DFT results

Ir2O3F [Amm2] by r2SCAN -> volume 11.2 Å³/atom
orthorhombic Al9P [Pmm2, #25] by r2SCAN -> volume 16.9 Å³/atom
trigonal Sn2HgCu2O4 [P-3m1, #164] by r²SCAN+rVV10 -> volume 15.8 Å³/atom
tetragonal Mg3Te2S [P42/mmc, #131] by r²SCAN+rVV10 -> volume 36.2 Å³/atom
MnCo20Al2B7 [Fm-3m] by r2SCAN -> volume 9.5 Å³/atom
hexagonal AlNiLa3Se7 [P63, #173] by r2SCAN -> volume 25.8 Å³/atom
trigonal PtSiO4 [P-3, #147] by r2SCAN -> volume 13.9 Å³/atom
Sr2Al2Se5 [Pbca] by r2SCAN -> volume 26.8 Å³/atom
triclinic MgSO3·5H2O [P1, #1] by r²SCAN+rVV10 -> volume 8.1 Å³/atom
cubic BeHgO2 [I213, #199] by r²SCAN+rVV10 -> volume 13.1 Å³/atom
MgNi2GeO5 [C2/m] by r²SCAN+U -> volume 9.9 Å³/atom
trigonal Ca3CSe [P-3m1, #164] by r2SCAN -> volume 29.0 Å³/atom
monoclinic Sn4Al2Ru [C2, #5] by r2SCAN -> volume 25.7 Å³/atom
cubic Ni2V4C [Fd-3m, #227] by r2SCAN -> volume 11.5 Å³/atom
trigonal SiB2CS2 [P3m1, #156] by r²SCAN+rVV10 -> volume 12.6 Å³/atom
orthorhombic Cr2VSc2Ge4 [Pnma, #62] by r2SCAN -> volume 16.4 Å³/atom
tetragonal BeRbSb [P4/nmm, #129] by r2SCAN -> volume 28.0 Å³/atom
monoclinic PtZn3O5 [C2/m, #12] by r2SCAN -> volume 10.8 Å³/atom
IrMoO5 [P-1] by r²SCAN+rVV10 -> volume 11.0 Å³/atom
cubic AlGaPd [F-43m, #216] by r2SCAN -> volume 17.1 Å³/atom
tetragonal PtHf4Si5 [P42/nmc, #137] by r2SCAN -> volume 16.7 Å³/atom
cubic SrNaSb [F-43m, #216] by r2SCAN -> volume 37.1 Å³/atom
ScIrH3 [Cmcm] by r2SCAN -> volume 8.8 Å³/atom
monoclinic ZrYAsS5 [P21, #4] by r²SCAN+rVV10 -> volume 20.6 Å³/atom